Computed values

Within r2SCAN, VSrO2 (R-3m) (at the lattice parameters of CaVO2) is found to have an average nearest-neighbour interatomic distance of 2.207 Å and a mean distance between the strontium site and the 6 closest atoms of 2.420 Å. Li2ZnSnSe2Te2 (C2) (on the lattice of Li2CdSnSe2Te2) was studied in r2SCAN, where its calculated direct gap Eg,dir equals 1.065 eV.